- LuScMn₂Ru₂Ge₄ (No. 21): HSE calculated electronic band gap 0.00 eV